Simulation summary

- AlMe2(OiPr) adsorbed on α-cristobalite SiO2(101) with 2.4 OSiMe3 and 2.4 OH per nm², associative (non-dissociative) adsorption at 0.61 nm⁻²: ωB97M-V//r2SCAN+rVV10 (remark: not checked against measurements; distant slab atoms move, so it may depend on the cell's size; one of several forms of this termination; counts from the monomer, though the vapour can be largely dimers) adsorption energy (negative if bound) -1.25 eV